First-principles data

ωB97M-V//ωB97X-D3(BJ) gives the gas-phase protolysis GeH4 + CH3OH → GeH3OCH3 + H2 an Eckart tunneling correction factor for the highest transition state at 100 °C of 4, an Eckart tunneling correction factor for the highest transition state at 200 °C of 2.2, an Eckart tunneling correction factor for the highest transition state at 300 °C of 1.7 and an Eckart tunneling correction factor for the highest transition state at 400 °C of 1.4.

ωB97M-V//ωB97X-D3(BJ) gives the gas-phase reaction Ru(C2H5)Cp(CO) + Si(OOH)(OSiH3)3 → RuH(OOSi(OSiH3)3)(C2H5)Cp(CO) (second reactant: a molecular model of a hydroperoxide; surface modeled: silica) an Eckart tunneling correction factor for the highest transition state at 100 °C of 2.2, an Eckart tunneling correction factor for the highest transition state at 200 °C of 1.6, an Eckart tunneling correction factor for the highest transition state at 300 °C of 1.4 and an Eckart tunneling correction factor for the highest transition state at 400 °C of 1.3.

ωB97M-V//ωB97X-D3(BJ) predicts that the gas-phase reaction MoOF4 + Si(OH)(CH3)(OSiH3)2 → Mo(OSi(CH3)(OSiH3)2)(OH)F4 (second reactant: a molecular model of a silanol beside a methyl; surface modeled: a low-k organosilicate) has an Eckart tunneling correction factor for the highest transition state at 100 °C of 4.1, an Eckart tunneling correction factor for the highest transition state at 200 °C of 2.3, an Eckart tunneling correction factor for the highest transition state at 300 °C of 1.7 and an Eckart tunneling correction factor for the highest transition state at 400 °C of 1.5.

ωB97M-V//ωB97X-D3(BJ) predicts that the gas-phase conversion of Ga(CH3)3 to Ga(HCOO)(CH3)2 via protonolysis by HCOOH with release of CH4 has an Eckart tunneling correction factor for the highest transition state at 100 °C of 1, an Eckart tunneling correction factor for the highest transition state at 200 °C of 1, an Eckart tunneling correction factor for the highest transition state at 300 °C of 1 and an Eckart tunneling correction factor for the highest transition state at 400 °C of 1.

ωB97M-V//ωB97X-D3(BJ) (ωB97X-V for some structures) predicts that the vapor-phase conversion of MoF6 and AlI3 into MoF5I and AlFI2 by exchange of ligands has an Eckart tunneling correction factor for the highest transition state at 100 °C of 1, an Eckart tunneling correction factor for the highest transition state at 200 °C of 1, an Eckart tunneling correction factor for the highest transition state at 300 °C of 1 and an Eckart tunneling correction factor for the highest transition state at 400 °C of 1.

ωB97M-V//ωB97X-D3(BJ) predicts that the vapor-phase conversion of ZrF4 and CH3 into ZrF3 and CH3F by an abstraction mechanism has an Eckart tunneling correction factor for the highest transition state at 100 °C of 2.1, an Eckart tunneling correction factor for the highest transition state at 200 °C of 1.6, an Eckart tunneling correction factor for the highest transition state at 300 °C of 1.4 and an Eckart tunneling correction factor for the highest transition state at 400 °C of 1.3.

ωB97M-V//ωB97X-D3(BJ) gives the gas-phase abstraction TiCpCl3 + H → TiCpCl2 + HCl an Eckart tunneling correction factor for the highest transition state at 100 °C of 4.6, an Eckart tunneling correction factor for the highest transition state at 200 °C of 2.5, an Eckart tunneling correction factor for the highest transition state at 300 °C of 1.9 and an Eckart tunneling correction factor for the highest transition state at 400 °C of 1.6.

ωB97M-V//ωB97X-D3(BJ) predicts that the gas-phase protolysis CoCp(CO)2 + CH3OH → Co(CH3O)(CO)2 + CpH has an Eckart tunneling correction factor at 100 °C for the highest transition state on the triplet path of 1, an Eckart tunneling correction factor at 200 °C for the highest transition state on the triplet path of 1, an Eckart tunneling correction factor at 300 °C for the highest transition state on the triplet path of 1 and an Eckart tunneling correction factor at 400 °C for the highest transition state on the triplet path of 1.

ωB97M-V//ωB97X-D3(BJ) predicts that the gas-phase oxidative addition Mo(CH2CHCH2)Cp(CO) + H2O → MoH(CH2CHCH2)Cp(OH)(CO) has an Eckart tunneling correction factor for the highest transition state at 100 °C of 3.3, an Eckart tunneling correction factor for the highest transition state at 200 °C of 2, an Eckart tunneling correction factor for the highest transition state at 300 °C of 1.6 and an Eckart tunneling correction factor for the highest transition state at 400 °C of 1.4.

ωB97M-V//ωB97X-D3(BJ) gives the gas-phase reaction HfCpCl3 + Si(OCH3)(OSiH3)3 → Hf(OSi(OSiH3)3)Cl3 + cyclo[CH(CH3)CHCHCHCH] (second reactant: a molecular model of a methoxy group; surface modeled: silica) (remark: another of the model's groups binds in the highest saddle, which may lie too low) an Eckart tunneling correction factor for the highest transition state at 100 °C of 1.3, an Eckart tunneling correction factor for the highest transition state at 200 °C of 1.2, an Eckart tunneling correction factor for the highest transition state at 300 °C of 1.1 and an Eckart tunneling correction factor for the highest transition state at 400 °C of 1.1.

ωB97M-V//ωB97X-D3(BJ) gives the gas-phase reaction HfI4 + Si(NH2)(OSiH3)3 → Hf(NH2)I3 + SiI(OSiH3)3 (second reactant: a molecular model of an amino group on oxide; surface modeled: silicon oxynitride) (remark: another of the model's groups binds in the highest saddle, which may lie too low) an Eckart tunneling correction factor for the highest transition state at 100 °C of 1, an Eckart tunneling correction factor for the highest transition state at 200 °C of 1, an Eckart tunneling correction factor for the highest transition state at 300 °C of 1 and an Eckart tunneling correction factor for the highest transition state at 400 °C of 1.

ωB97M-V//ωB97X-D3(BJ) predicts that the gas-phase reaction Hf(CH3O)3Cp + cyclo[OSiH2OSiH2OSiH2] → Hf(OSiH2OSiH2OSiH2OCH3)(CH3O)2Cp (second reactant: a molecular model of a siloxane ring of three Si; surface modeled: silica) has an Eckart tunneling correction factor for the highest transition state at 100 °C of 1, an Eckart tunneling correction factor for the highest transition state at 200 °C of 1, an Eckart tunneling correction factor for the highest transition state at 300 °C of 1 and an Eckart tunneling correction factor for the highest transition state at 400 °C of 1.